Simulation summary

KNa$_{2}$DyCl$_{6}$ (R3); r2SCAN+rVV10; electron density-of-states effective mass 18 m_0; effective density of states in the conduction band at 300 K 1.9e+21 cm⁻³; ΔE to next CB 0.01 eV; effective hole mass 20 m_0; density of states effective mass of holes 24 m_0; hole effective density of states (Nv) at 300 K 3e+21 cm⁻³
Cs2AgInCl6 double perovskite (Fm-3m); r2SCAN+rVV10; electron density-of-states effective mass 0.30 m_0; effective density of states in the conduction band at 300 K 4.1e+18 cm⁻³; ΔE to next CB 4.02 eV; effective hole mass 0.83 m_0; density of states effective mass of holes 5.1 m_0; hole effective density of states (Nv) at 300 K 2.9e+20 cm⁻³
C$_{9}$H$_{8}$OS (P2$_{1}$2$_{1}$2$_{1}$); r2SCAN+rVV10; electron density-of-states effective mass 5.3 m_0; effective density of states in the conduction band at 300 K 3e+20 cm⁻³; ΔE to next CB 0.00 eV; effective hole mass 6.2 m_0; density of states effective mass of holes 9.7 m_0; hole effective density of states (Nv) at 300 K 7.6e+20 cm⁻³
Ca$_{4}$EuO(BO$_{3}$)$_{3}$ (Cm); r²SCAN; electron density-of-states effective mass 13 m_0; effective density of states in the conduction band at 300 K 1.2e+21 cm⁻³; energy of the next same-spin conduction band above the lowest conduction band 3.91 eV; energy offset to the CBM of the other spin channel 3.70 eV; effective hole mass 4.4 m_0; density of states effective mass of holes 6.1 m_0
RbIrF6 (P-1); r²SCAN; electron density-of-states effective mass 25 m_0; effective density of states in the conduction band at 300 K 3.1e+21 cm⁻³; energy of the next same-spin conduction band above the lowest conduction band 0.00 eV; density of states effective mass of holes 28 m_0; hole effective density of states (Nv) at 300 K 3.8e+21 cm⁻³; energy separation to the next valence band of the same spin 0.49 eV
Ba$_{3}$SnO$_{4}$ (Pmn2$_{1}$); r²SCAN; electron density-of-states effective mass 1.3 m_0; effective density of states in the conduction band at 300 K 3.6e+19 cm⁻³; ΔE to next CB 0.02 eV; effective hole mass 0.93 m_0; density of states effective mass of holes 1.4 m_0; hole effective density of states (Nv) at 300 K 4.2e+19 cm⁻³
C$_{20}$H$_{24}$N$_{2}$O$_{6}$S$_{2}$ (P$\bar{1}$); r2SCAN+rVV10; electron density-of-states effective mass 4.8 m_0; effective density of states in the conduction band at 300 K 2.6e+20 cm⁻³; ΔE to next CB 0.19 eV; effective hole mass 6.8 m_0; density of states effective mass of holes 6.3 m_0; hole effective density of states (Nv) at 300 K 3.9e+20 cm⁻³
Cs$_{3}$Nb$_{2}$I$_{9}$ (P6$_{3}$/mmc); r2SCAN+rVV10; electron density-of-states effective mass 10 m_0; effective density of states in the conduction band at 300 K 8e+20 cm⁻³; energy of the next same-spin conduction band above the lowest conduction band 0.00 eV; effective hole mass 3.0 m_0; density of states effective mass of holes 4.1 m_0; hole effective density of states (Nv) at 300 K 2.1e+20 cm⁻³